Relaxed structures from a DFT study of Cr on Si's site at the 90° Shockley partial in Si (Fd-3m)

They can include metastable forms and reference structures, such as a clean host or a free molecule. Learned potentials proposed many of the starting structures, and made any amorphous part.

The defect in the dipole's cell (CrSi575, net moment 2 μB), relaxed in r2SCAN:
576
Lattice="18.8433 -18.9121 -0.0004 21.0148 18.9121 -0.0003 0 0 15.3992" pbc="T T T"
Si 23.082 -12.99 0.046
Si 18.67 -12.201 0.042
Si 25.255 -12.156 0.037
Si 11.93 -9.846 0.034
Si 14.169 -9.046 0.001
Si 9.706 -5.786 0.049
Si 30.718 5.802 0.045
Si 26.255 9.06 0
Si 28.494 9.86 0.033
Si 15.168 12.167 0.041
Si 21.753 12.212 0.044
Si 17.34 13.001 0.049
Si 21.006 -16.151 0.107
Si 16.553 -15.348 0.097
Si 16.455 -12.988 0.051
Si 7.475 -6.653 0.054
Si 9.696 -3.37 0.07
Si 31.766 -2.885 0.134
Si 5.066 -2.747 0.113
Si 35.356 2.757 0.111
Si 8.646 2.898 0.129
Si 30.728 3.388 0.063
Si 4.339 3.569 0.105
Si 32.949 6.667 0.052
Si 23.968 13 0.052
Si 17.233 15.353 0.113
Si 23.869 15.36 0.099
Si 19.411 16.162 0.112
Si 37.942 -0.392 0.199
Si 2.479 0.404 0.2
Si 4.737 -0.391 0.265
Si 35.684 0.401 0.266
Si 31.332 -0.602 0.524
Si 9.089 0.62 0.534
Si 29.051 -0.566 1.372
Si 11.36 0.629 1.422
Si 28.603 -2.824 1.669
Si 15.745 -0.395 1.687
Si 22.417 -0.385 1.744
Si 18.008 0.395 1.747
Si 24.679 0.406 1.681
Si 26.376 -5.922 1.84
Si 26.419 -3.585 1.796
Si 13.149 -3.472 1.823
Si 19.904 -3.54 1.822
Si 15.45 -2.741 1.815
Si 22.141 -2.734 1.811
Si 18.286 2.744 1.81
Si 24.974 2.752 1.811
Si 11.776 2.911 1.783
Si 27.275 3.485 1.816
Si 13.991 3.597 1.8
Si 20.523 3.551 1.82
Si 14.053 5.936 1.842
Si 15.294 -9.838 1.93
Si 21.948 -9.842 1.917
Si 28.519 -9.794 1.865
Si 17.526 -9.054 1.917
Si 24.143 -9.035 1.906
Si 30.729 -6.775 1.871
Si 17.56 -6.691 1.874
Si 24.169 -6.69 1.864
Si 13.085 -5.853 1.879
Si 19.794 -5.899 1.864
Si 20.631 5.91 1.863
Si 27.338 5.865 1.875
Si 16.259 6.704 1.864
Si 22.864 6.702 1.872
Si 9.685 6.801 1.86
Si 16.281 9.047 1.908
Si 22.898 9.065 1.917
Si 11.9 9.816 1.863
Si 25.129 9.85 1.929
Si 18.477 9.854 1.918
Si 17.693 -16.142 2.03
Si 19.89 -15.348 2.023
Si 13.09 -13.017 1.983
Si 19.785 -12.992 1.973
Si 15.317 -12.209 1.97
Si 21.983 -12.197 1.964
Si 10.814 -9.024 1.96
Si 10.827 -6.619 1.962
Si 32.912 -5.991 1.971
Si 6.318 -5.884 1.985
Si 6.244 -3.512 2.025
Si 34.958 -2.766 2.045
Si 8.465 -2.647 2.031
Si 31.953 2.658 2.027
Si 5.437 2.77 2.04
Si 34.176 3.522 2.021
Si 7.566 3.662 2.042
Si 7.507 5.994 1.968
Si 29.596 6.631 1.959
Si 29.609 9.036 1.959
Si 18.44 12.208 1.966
Si 25.106 12.22 1.97
Si 20.638 13.004 1.975
Si 20.532 15.36 2.025
Si 22.729 16.153 2.031
Si 32.82 -3.666 2.054
Si 1.408 -0.399 2.118
Si 39.013 0.41 2.118
Si 34.612 -0.416 2.211
Si 5.804 0.423 2.214
Si 8.085 -0.31 2.394
Si 32.335 0.318 2.388
Si 12.374 -0.303 3.417
Si 28.048 0.313 3.397
Si 25.756 -0.396 3.581
Si 14.668 0.406 3.587
Cr 29.644 -3.673 3.656
Si 16.553 -3.538 3.746
Si 23.209 -3.528 3.74
Si 18.814 -2.75 3.742
Si 25.433 -2.738 3.721
Si 12.025 -2.645 3.739
Si 19.084 -0.399 3.678
Si 21.34 0.409 3.676
Si 14.998 2.749 3.716
Si 28.398 2.652 3.734
Si 21.61 2.76 3.741
Si 17.22 3.539 3.739
Si 23.872 3.549 3.743
Si 10.773 3.759 3.734
Si 18.638 -9.841 3.847
Si 25.227 -9.821 3.836
Si 20.853 -9.047 3.836
Si 27.424 -9.041 3.791
Si 14.198 -6.666 3.808
Si 20.887 -6.689 3.793
Si 27.435 -6.716 3.773
Si 29.656 -6.041 3.8
Si 16.453 -5.901 3.793
Si 23.102 -5.885 3.784
Si 17.324 5.896 3.783
Si 23.971 5.912 3.791
Si 10.779 6.065 3.772
Si 12.997 6.744 3.77
Si 19.539 6.7 3.793
Si 26.225 6.678 3.805
Si 12.999 9.065 3.79
Si 19.571 9.059 3.837
Si 26.255 9.059 3.849
Si 15.198 9.834 3.838
Si 21.785 9.852 3.847
Si 16.552 -15.349 3.946
Si 16.454 -12.989 3.9
Si 23.083 -12.99 3.895
Si 18.67 -12.201 3.892
Si 25.256 -12.155 3.886
Si 11.929 -9.848 3.884
Si 14.168 -9.047 3.851
Si 7.474 -6.654 3.904
Si 9.705 -5.786 3.898
Si 9.695 -3.37 3.919
Si 30.726 3.381 3.915
Si 30.717 5.797 3.895
Si 32.948 6.665 3.902
Si 28.494 9.86 3.883
Si 15.169 12.167 3.891
Si 21.753 12.212 3.893
Si 17.341 13.001 3.898
Si 23.968 13 3.901
Si 23.869 15.36 3.947
Si 21.006 -16.15 3.956
Si 31.835 -2.89 4.042
Si 5.065 -2.747 3.962
Si 37.941 -0.393 4.048
Si 2.479 0.404 4.049
Si 35.355 2.755 3.959
Si 8.646 2.898 3.979
Si 4.339 3.569 3.954
Si 17.233 15.353 3.954
Si 19.411 16.161 3.956
Si 4.737 -0.391 4.115
Si 35.682 0.398 4.112
Si 31.337 -0.62 4.373
Si 9.089 0.62 4.384
Si 29.062 -0.66 5.231
Si 11.36 0.629 5.272
Si 15.745 -0.395 5.536
Si 24.679 0.405 5.53
Si 26.444 -3.597 5.649
Si 22.416 -0.386 5.594
Si 18.007 0.395 5.596
Si 11.776 2.911 5.632
Si 13.99 3.597 5.648
Si 28.521 -9.793 5.713
Si 30.747 -6.788 5.726
Si 17.56 -6.691 5.723
Si 24.162 -6.697 5.714
Si 13.085 -5.853 5.728
Si 19.793 -5.9 5.713
Si 26.367 -5.931 5.692
Si 13.149 -3.472 5.672
Si 19.901 -3.541 5.671
Si 28.666 -2.939 5.679
Si 15.45 -2.741 5.665
Si 22.137 -2.735 5.659
Si 18.286 2.744 5.66
Si 24.974 2.75 5.661
Si 27.274 3.483 5.665
Si 20.522 3.551 5.67
Si 14.053 5.936 5.69
Si 20.631 5.91 5.712
Si 27.338 5.864 5.724
Si 16.259 6.703 5.713
Si 22.864 6.702 5.721
Si 9.686 6.802 5.709
Si 11.908 9.806 5.72
Si 13.089 -13.018 5.833
Si 19.784 -12.993 5.823
Si 15.316 -12.21 5.819
Si 21.982 -12.199 5.814
Si 15.293 -9.838 5.78
Si 21.946 -9.845 5.767
Si 17.525 -9.054 5.767
Si 10.814 -9.024 5.81
Si 24.141 -9.039 5.756
Si 10.827 -6.619 5.811
Si 32.926 -5.99 5.828
Si 6.317 -5.885 5.834
Si 7.508 5.994 5.817
Si 29.596 6.63 5.808
Si 16.282 9.046 5.757
Si 29.609 9.035 5.809
Si 22.898 9.065 5.767
Si 25.129 9.849 5.778
Si 18.477 9.854 5.767
Si 18.441 12.208 5.816
Si 25.106 12.22 5.82
Si 20.639 13.004 5.824
Si 17.692 -16.142 5.879
Si 19.889 -15.349 5.873
Si 32.896 -3.662 5.938
Si 6.244 -3.512 5.874
Si 35.014 -2.757 5.908
Si 8.465 -2.647 5.881
Si 31.956 2.656 5.876
Si 5.438 2.77 5.89
Si 34.178 3.52 5.871
Si 7.566 3.662 5.891
Si 20.531 15.36 5.873
Si 22.728 16.153 5.879
Si 1.408 -0.399 5.967
Si 39.013 0.41 5.966
Si 34.618 -0.414 6.064
Si 5.804 0.423 6.063
Si 8.085 -0.31 6.243
Si 32.335 0.316 6.239
Si 28.051 0.298 7.236
Si 12.374 -0.303 7.267
Si 25.756 -0.402 7.427
Si 14.668 0.406 7.436
Si 19.084 -0.399 7.528
Si 21.339 0.409 7.525
Si 27.423 -9.05 7.642
Si 20.883 -6.69 7.644
Si 27.425 -6.731 7.622
Si 29.647 -6.062 7.634
Si 16.452 -5.901 7.643
Si 23.097 -5.887 7.633
Si 29.668 -3.76 7.615
Si 16.552 -3.538 7.596
Si 23.202 -3.531 7.587
Si 18.814 -2.75 7.592
Si 25.425 -2.744 7.56
Si 12.024 -2.645 7.589
Si 28.399 2.647 7.576
Si 14.997 2.75 7.565
Si 21.609 2.761 7.59
Si 17.22 3.539 7.589
Si 23.871 3.549 7.592
Si 10.773 3.759 7.583
Si 17.324 5.896 7.633
Si 23.971 5.912 7.64
Si 10.779 6.064 7.622
Si 13 6.736 7.622
Si 19.538 6.7 7.642
Si 13.005 9.056 7.646
Si 23.082 -12.991 7.745
Si 18.67 -12.201 7.741
Si 25.255 -12.158 7.736
Si 11.929 -9.849 7.733
Si 18.638 -9.841 7.697
Si 25.225 -9.825 7.686
Si 14.168 -9.048 7.7
Si 20.852 -9.048 7.686
Si 14.198 -6.667 7.658
Si 9.705 -5.786 7.748
Si 30.717 5.796 7.744
Si 26.225 6.678 7.653
Si 19.571 9.058 7.687
Si 26.254 9.059 7.698
Si 15.202 9.83 7.691
Si 21.785 9.852 7.697
Si 28.494 9.86 7.733
Si 15.177 12.163 7.746
Si 21.753 12.213 7.743
Si 21.005 -16.151 7.806
Si 16.554 -15.348 7.796
Si 16.455 -12.988 7.75
Si 7.474 -6.653 7.753
Si 9.695 -3.37 7.769
Si 31.786 -2.885 7.848
Si 5.065 -2.747 7.811
Si 35.358 2.758 7.81
Si 8.646 2.898 7.829
Si 30.726 3.379 7.764
Si 4.338 3.568 7.804
Si 32.948 6.664 7.751
Si 17.348 13.001 7.751
Si 23.968 13.001 7.75
Si 17.26 15.353 7.82
Si 23.868 15.36 7.796
Si 19.431 16.163 7.814
Si 37.945 -0.393 7.899
Si 2.479 0.404 7.899
Si 4.737 -0.391 7.964
Si 35.686 0.403 7.963
Si 31.335 -0.607 8.233
Si 9.089 0.62 8.234
Si 29.061 -0.618 9.104
Si 11.36 0.629 9.122
Si 15.744 -0.395 9.386
Si 22.417 -0.385 9.443
Si 18.007 0.395 9.446
Si 24.68 0.404 9.377
Si 26.37 -5.925 9.541
Si 26.434 -3.586 9.495
Si 13.148 -3.472 9.521
Si 19.9 -3.54 9.521
Si 28.648 -2.896 9.489
Si 15.449 -2.74 9.514
Si 22.136 -2.734 9.508
Si 18.286 2.744 9.51
Si 24.975 2.75 9.509
Si 11.776 2.911 9.482
Si 27.275 3.482 9.509
Si 13.991 3.594 9.5
Si 20.521 3.551 9.519
Si 14.054 5.932 9.543
Si 15.294 -9.837 9.63
Si 21.946 -9.843 9.616
Si 28.521 -9.799 9.565
Si 17.526 -9.054 9.617
Si 24.142 -9.037 9.605
Si 30.741 -6.795 9.569
Si 17.559 -6.691 9.573
Si 24.164 -6.693 9.563
Si 13.085 -5.853 9.578
Si 19.792 -5.899 9.563
Si 20.63 5.91 9.562
Si 27.338 5.864 9.571
Si 16.26 6.701 9.564
Si 22.863 6.702 9.57
Si 9.686 6.797 9.559
Si 16.284 9.045 9.61
Si 22.897 9.066 9.616
Si 11.906 9.802 9.568
Si 18.479 9.853 9.619
Si 25.128 9.852 9.627
Si 17.694 -16.141 9.729
Si 19.891 -15.348 9.723
Si 13.091 -13.015 9.683
Si 19.785 -12.993 9.673
Si 15.318 -12.208 9.669
Si 21.983 -12.198 9.664
Si 10.814 -9.024 9.659
Si 10.827 -6.619 9.661
Si 32.918 -5.984 9.672
Si 6.317 -5.884 9.684
Si 6.243 -3.512 9.724
Si 34.994 -2.757 9.746
Si 8.464 -2.647 9.731
Si 31.959 2.661 9.727
Si 5.437 2.769 9.74
Si 34.18 3.525 9.721
Si 7.566 3.66 9.741
Si 7.507 5.992 9.668
Si 29.596 6.63 9.657
Si 29.609 9.035 9.658
Si 18.444 12.207 9.669
Si 25.105 12.222 9.669
Si 20.641 13.004 9.676
Si 20.541 15.359 9.73
Si 22.735 16.154 9.733
Si 32.867 -3.652 9.756
Si 1.409 -0.399 9.818
Si 39.015 0.411 9.817
Si 34.621 -0.411 9.913
Si 5.804 0.422 9.913
Si 8.084 -0.31 10.093
Si 32.34 0.324 10.09
Si 12.374 -0.303 11.117
Si 28.047 0.32 11.097
Si 25.754 -0.394 11.279
Si 14.669 0.405 11.287
Si 29.656 -3.748 11.423
Si 16.551 -3.538 11.445
Si 23.202 -3.528 11.436
Si 18.812 -2.749 11.441
Si 25.424 -2.737 11.411
Si 12.025 -2.645 11.439
Si 19.083 -0.399 11.377
Si 21.339 0.41 11.373
Si 14.998 2.748 11.416
Si 28.398 2.661 11.428
Si 21.609 2.761 11.439
Si 17.221 3.538 11.439
Si 23.87 3.55 11.44
Si 10.773 3.758 11.434
Si 18.638 -9.841 11.547
Si 25.226 -9.824 11.535
Si 20.853 -9.047 11.536
Si 27.423 -9.049 11.491
Si 14.198 -6.666 11.508
Si 20.885 -6.689 11.493
Si 27.426 -6.729 11.47
Si 29.645 -6.053 11.477
Si 16.452 -5.901 11.493
Si 23.099 -5.885 11.482
Si 17.325 5.894 11.484
Si 23.97 5.913 11.489
Si 10.779 6.063 11.473
Si 12.999 6.738 11.472
Si 19.539 6.699 11.493
Si 26.223 6.683 11.499
Si 13.003 9.057 11.495
Si 19.572 9.058 11.538
Si 26.254 9.063 11.546
Si 15.199 9.834 11.539
Si 21.786 9.852 11.548
Si 16.554 -15.347 11.646
Si 16.455 -12.988 11.6
Si 23.082 -12.991 11.595
Si 18.671 -12.201 11.591
Si 25.255 -12.158 11.586
Si 11.93 -9.847 11.583
Si 14.169 -9.047 11.55
Si 7.474 -6.653 11.603
Si 9.705 -5.786 11.598
Si 9.695 -3.369 11.619
Si 30.728 3.383 11.614
Si 30.718 5.799 11.595
Si 32.949 6.666 11.602
Si 28.494 9.86 11.582
Si 15.169 12.168 11.592
Si 21.754 12.212 11.594
Si 17.342 13.002 11.599
Si 23.969 13 11.602
Si 21.006 -16.151 11.656
Si 31.779 -2.886 11.686
Si 5.067 -2.747 11.664
Si 37.945 -0.392 11.749
Si 2.479 0.404 11.749
Si 35.358 2.759 11.66
Si 8.646 2.897 11.679
Si 4.339 3.569 11.654
Si 17.245 15.354 11.661
Si 23.871 15.36 11.65
Si 19.421 16.163 11.661
Si 4.737 -0.391 11.815
Si 35.688 0.403 11.814
Si 31.336 -0.605 12.078
Si 9.089 0.619 12.084
Si 29.063 -0.611 12.952
Si 11.36 0.629 12.972
Si 15.745 -0.395 13.236
Si 24.676 0.409 13.228
Si 26.432 -3.584 13.345
Si 28.644 -2.894 13.301
Si 22.414 -0.383 13.292
Si 18.008 0.395 13.297
Si 11.776 2.91 13.333
Si 13.991 3.595 13.35
Si 28.52 -9.797 13.414
Si 30.736 -6.786 13.416
Si 17.56 -6.69 13.423
Si 24.164 -6.692 13.412
Si 13.085 -5.852 13.428
Si 19.793 -5.899 13.413
Si 26.37 -5.922 13.389
Si 13.149 -3.472 13.372
Si 19.899 -3.54 13.369
Si 15.45 -2.741 13.365
Si 22.134 -2.732 13.354
Si 18.287 2.744 13.36
Si 24.973 2.755 13.359
Si 27.269 3.5 13.354
Si 20.523 3.55 13.37
Si 14.053 5.933 13.392
Si 20.631 5.909 13.413
Si 27.335 5.876 13.418
Si 16.259 6.702 13.413
Si 22.864 6.701 13.421
Si 9.685 6.799 13.409
Si 11.904 9.81 13.416
Si 13.091 -13.015 13.533
Si 19.785 -12.992 13.523
Si 15.318 -12.208 13.519
Si 21.983 -12.197 13.514
Si 15.294 -9.837 13.48
Si 21.947 -9.843 13.466
Si 17.526 -9.053 13.467
Si 10.814 -9.022 13.509
Si 24.142 -9.036 13.455
Si 10.827 -6.618 13.511
Si 32.915 -5.98 13.521
Si 6.318 -5.885 13.534
Si 7.507 5.993 13.517
Si 29.596 6.634 13.506
Si 16.282 9.046 13.458
Si 29.61 9.038 13.508
Si 22.898 9.065 13.467
Si 25.13 9.849 13.478
Si 18.477 9.854 13.468
Si 18.44 12.208 13.517
Si 25.106 12.22 13.52
Si 20.638 13.004 13.525
Si 17.693 -16.141 13.58
Si 19.89 -15.348 13.573
Si 32.857 -3.648 13.601
Si 6.245 -3.512 13.575
Si 34.987 -2.759 13.594
Si 8.466 -2.647 13.581
Si 31.959 2.661 13.576
Si 5.437 2.77 13.59
Si 34.18 3.525 13.571
Si 7.566 3.661 13.591
Si 20.531 15.36 13.579
Si 22.728 16.153 13.582
Si 1.408 -0.399 13.668
Si 39.014 0.411 13.668
Si 34.621 -0.411 13.762
Si 5.804 0.423 13.764
Si 8.085 -0.31 13.943
Si 32.342 0.323 13.938
Si 28.039 0.356 14.923
Si 12.374 -0.303 14.967
Si 25.755 -0.388 15.127
Si 14.669 0.406 15.137
Si 29.645 -3.74 15.242
Si 19.084 -0.399 15.228
Si 21.34 0.409 15.226
Si 27.422 -9.047 15.34
Si 20.886 -6.688 15.343
Si 27.426 -6.727 15.318
Si 29.642 -6.044 15.327
Si 16.453 -5.901 15.343
Si 23.101 -5.884 15.332
Si 16.553 -3.538 15.296
Si 23.197 -3.527 15.283
Si 18.816 -2.75 15.293
Si 25.418 -2.733 15.257
Si 12.025 -2.645 15.289
Si 14.998 2.749 15.266
Si 28.395 2.685 15.269
Si 21.61 2.761 15.29
Si 17.221 3.539 15.289
Si 23.871 3.55 15.292
Si 10.773 3.759 15.284
Si 17.324 5.896 15.333
Si 23.971 5.912 15.341
Si 10.778 6.064 15.322
Si 12.997 6.741 15.321
Si 19.539 6.7 15.342
Si 13 9.061 15.343
Si 18.638 -9.84 15.397
Si 25.225 -9.822 15.385
Si 20.853 -9.047 15.386
Si 14.199 -6.665 15.358
Si 26.225 6.679 15.354
Si 19.571 9.058 15.387
Si 15.198 9.834 15.387
Si 21.786 9.852 15.397
